Compound; Space group; Case; Method; Remark; Surface energy [J/m2]
Ti2NbO5; C2/m; (010) surface; r2SCAN; -; 1.1
SrCaGe; P4/nmm; (201) surface; r2SCAN; -; 0.6
YMgAg; P-62m; (11-20) surface; r2SCAN; -; 1.1
MoGa2; Cmcm; (131) surface; r2SCAN; -; 1.8
CdIn2SnO6; R3; (0001) surface; r2SCAN; may be polar; 1.3
InSbTe3; R3m; (11-20) surface; r2SCAN; -; 0.3
BaMg9Ag2; I4_1/amd; (111) surface; r2SCAN; -; 0.9
Zr4Mo7TeO32; P1; (111) surface; r2SCAN; perhaps lowered by a distortion; 0.8
Fe4Ni5; P4/mmm; (001) surface; r2SCAN; -; 2.6
HfZr5N5; C2/m; (010) surface; PBEsol; -; 1.7
LaNbO4; I41/a; (010) surface; r2SCAN; -; 0.7
NaCaPt2Ge; C2; (11-1) surface; r2SCAN; -; 0.9